Simulation summary

With HSE06 on r²SCAN geometries, we obtain for a Ga atom (bonded to 4 O; 3.01 Å from the defect) at an O vacancy holding one H (charge -1; as H on metal; the missing O was bonded to 1 In, 1 Ga and 2 Zn; nearest metals Zn at 1.9 Å, Zn at 2.0 Å, Ga at 2.2 Å, In at 2.2 Å and Ga at 3.4 Å) in amorphous In-Ga-Zn oxide (In:Ga:Zn = 1:4:1) (remark: such values missed their lab check; a learned potential made the glass; metals trap two of the electrons, and in HSE06 such forms are almost never as stable as charge +1; includes a lasting rearrangement of the glass) a quadrupole coupling C_Q of ⁷¹Ga of 9.8 MHz.